Computed values

| formula | space group | theory | result |
|---|---|---|---|
| Zr4N5 | C2/m, no. 12 | r²SCAN+rVV10, from the optical spectrum | ω_p,intra 2.80 eV |
| Ac2PI | R-3m, no. 166 | DFT-r2SCAN | magnetization M 0.00 Bohr magnetons per atom |
| AsTeI | C2/m, no. 12 | r²SCAN+rVV10 | magnetization M 0.00 Bohr magnetons per atom |
| Ru2LaGe2 | I4/mmm, no. 139 | DFT-PBEsol | room-temperature resistivity 17.6 μΩ cm |
| Bi4Ga4CdS | R3m, no. 160 | r²SCAN+rVV10 | average volume per atom 30.2 Å3/atom |
| Au2Pd | Immm, no. 71 | PBEsol with the coupling to phonons | γ 2.47 mJ/(mol K²) |
| BaCr2As2 | I4/mmm | DFT-r2SCAN | magnetization M 0.00 Bohr magnetons per atom |
| niobium tribromide (NbBr3) | P63/mcm, no. 193 | r²SCAN+rVV10 | average volume per atom 29.1 Å3/atom |